[HSE06 hybrid DFT] Rb2Hg6S7 (space group P42nm): calculated band gap = 1.52 eV [observed: Rb2Hg6S7 (phase not stated): band gap 1.55 eV]
[r2SCAN meta-GGA] Be2GeO4 (space group Pnma): net magnetic moment = 0.00 μB per atom
[r2SCAN meta-GGA] rhombohedral NaTa3Ir3CuSn2Sb2 (space group R3m): volume = 20.0 Å³ per atom
[r²SCAN+rVV10] LiBi3S5 (space group C2/m), (001) surface: ionization potential = 5.02 eV
[r2SCAN meta-GGA] monoclinic YThB5 (space group C2/c): calculated band gap = 0.00 eV
[r2SCAN meta-GGA] orthorhombic Zn3TiSn2N6 (space group Pmc2_1): bulk modulus = 159 GPa
[r²SCAN+rVV10] orthorhombic Pt3Zn2Ga(201) surface (space group Pmmm): surface energy = 1.59 J/m²
[DFT (PBEsol)] trigonal NaAlZr6N8 (space group P3m1): calculated band gap = 0.00 eV
[r2SCAN meta-GGA] cubic Tl2SnBr6 (space group Fm-3m): net magnetic moment = 0.00 μB per atom
[r2SCAN meta-GGA] cubic AcPtAs (space group P2_13): calculated band gap = 0.19 eV
[PBE0] tetragonal HfO2 (space group I4/m): formation energy = -3.43 eV per atom [observed: HfO2 (phase not stated): formation enthalpy -3.92 eV/atom (298 K)]
[HSE06 hybrid DFT] tetragonal ScSbSe3 (space group I4/m): calculated least direct gap = 1.69 eV
[r²SCAN+U] triclinic Cu5O2(AsO4)2 (space group P-1): volume = 11.6 Å³ per atom
[r²SCAN+U] K3Na3Ni4O8 (space group P1) (remark: the magnetic order is undecided): lead of parallel spins over the best other order = 0.0 meV per magnetic atom
[r²SCAN+rVV10] monoclinic Rb3AsTe3 (space group C2/c), temperature: 300: lattice thermal conductivity in its best direction at 300 K by the Boltzmann equation in r2SCAN = 0.34 W/(m K), mean lattice thermal conductivity with one isotope of each element at 300 K by the Boltzmann equation in r2SCAN = 0.29 W/(m K), share of the heat-carrying phonons' scattering that is by four-phonon collisions at 300 K by the Boltzmann equation in r2SCAN = 13.0 %, free path beyond which half of the heat is carried at 300 K by the Boltzmann equation in r2SCAN = 6.9 nm, lattice thermal conductivity along a at 300 K by the Boltzmann equation in r2SCAN = 0.30 W/(m K), lattice thermal conductivity along b at 300 K by the Boltzmann equation in r2SCAN = 0.25 W/(m K)
[Boltzmann equation in r²SCAN] tetragonal Be6GeO8 (space group P-42m), temperature: 300: mean lattice thermal conductivity at 300 K by the Boltzmann equation in r2SCAN = 70.19 W/(m K), lattice thermal conductivity in r2SCAN at 300 K in the worst direction = 56.2 W/(m K), ratio of the best direction's lattice thermal conductivity to the worst's at 300 K by the Boltzmann equation in r2SCAN = 1.37, mean width of the phonons, as a share of their frequency, at 300 K by the Boltzmann equation in r2SCAN = 0.29 %, share of the lattice thermal conductivity that is tunnelling between modes at 300 K by the Boltzmann equation in r2SCAN = 0.54 %